According to r²SCAN, ZrNbAlC in P63mc has an average Bader volume of Zr of 14.1 Å³, an average Bader volume of Nb of 15.2 Å³, an average Bader volume of Al of 21.4 Å³ and an average Bader volume of C of 12.5 Å³.
According to r2SCAN+U, monoclinic MoLaBa₂O₆ in C2/m, no. 12 has an average Bader volume of Ba of 23.6 Å³, an average Bader volume of La of 17.7 Å³, an average Bader volume of Mo of 9.3 Å³ and an average Bader volume of O of 14.3 Å³.
At the r²SCAN level, tetragonal Ir₃Ti₅ in P4/mmm, no. 123 shows an average Bader volume of Ti of 10.8 Å³ and an average Bader volume of Ir of 21.9 Å³.
According to r2SCAN+rVV10, triclinic C₉H₁₂N₂O₃ in P1̄, no. 2 has an average Bader volume of C of 8.3 Å³, an average Bader volume of H of 6.3 Å³, an average Bader volume of O of 16.6 Å³ and an average Bader volume of N of 14.3 Å³.
At the r2SCAN+U level, rhombohedral Nb₃PuK₂O₁₂ in R3̄m, no. 166 shows an average Bader volume of K of 24.2 Å³, an average Bader volume of Pu of 13.0 Å³, an average Bader volume of Nb of 8.9 Å³ and an average Bader volume of O of 16.2 Å³.
At the r²SCAN level, monoclinic Er₂TbNa₃O₆ in C2/m, no. 12 shows an average Bader volume of Na of 8.4 Å³, an average Bader volume of Tb of 13.9 Å³, an average Bader volume of Er of 12.7 Å³ and an average Bader volume of O of 16.4 Å³.
According to r²SCAN, IrO3 in R-3c has an average Bader volume of Ir of 10.5 Å³ and an average Bader volume of O of 10.7 Å³.
At the r²SCAN level, orthorhombic NiTi₄C₂ in Cmcm, no. 63 shows an average Bader volume of Ti of 9.9 Å³, an average Bader volume of Ni of 20.2 Å³ and an average Bader volume of C of 13.4 Å³.
At the r²SCAN level, tetragonal NaO₄ in P4/mbm, no. 127 shows an average Bader volume of Na of 8.3 Å³ and an average Bader volume of O of 13.8 Å³.
At the r²SCAN level, monoclinic KH₃PO₃F in P2₁/c, no. 14 shows an average Bader volume of K of 20.1 Å³, an average Bader volume of H of 4.2 Å³, an average Bader volume of P of 3.8 Å³, an average Bader volume of O of 18.3 Å³ and an average Bader volume of F of 18.6 Å³.
According to r²SCAN, tetragonal Pd₂CaSiAs in I4mm, no. 107 has an average Bader volume of Ca of 13.4 Å³, an average Bader volume of Pd of 19.6 Å³, an average Bader volume of Si of 14.3 Å³ and an average Bader volume of As of 22.9 Å³.
At the r2SCAN+U level, orthorhombic Cu₂Ba₃O₄Cl₂ in Pmma, no. 51 shows an average Bader volume of Ba of 23.9 Å³, an average Bader volume of Cu of 10.3 Å³, an average Bader volume of O of 13.3 Å³ and an average Bader volume of Cl of 31.7 Å³.